crystal  symmetry  functional  result
V2WO7  Cm  r²SCAN+U+rVV10  energy of formation -2.31 eV/atom
Co6TaGe6  P6/mmm  the learned potential PET-OMATPES, at its own relaxed structure and not DFT's  volume in a learned potential, at its own relaxed structure 12.61 Å³ per atom; formation energy in a learned potential, at its own relaxed structures -0.093 eV per atom; energy above rivals in a learned potential, at its own relaxed structures 99 meV per atom
Sc2SiTe5  P1  r²SCAN+rVV10  net moment 0.00 μB/atom
Ca3IrO5  Pmma  DFT-r2SCAN  energy above competing phases 36 meV/atom
Ni3CdXeO8  R-3m  r²SCAN+U  calculated band gap 1.18 eV
LaMn2Al2B  P4/mmm  DFT-r2SCAN  volume 17.0 Å³/atom
Bi4B18SeS17  P1  r²SCAN+rVV10  volume 16.5 Å³/atom
PtRhMn2  Pmmm  DFT-r2SCAN  largest atomic moment 3.89 μB; magnetisation 0.00 T; size of the spin polarisation at Fermi level 0.00 %; lead of parallel spins over the best other order -53 meV per magnetic atom